Calculated properties

r²SCAN run on Fe4CoSiB2 [I4/mcm] finished: mean atomic volume = 9.7 Å3/atom
r²SCAN run on HfPd3 [Pm-3m], (221) slab finished: work function = 4.31 eV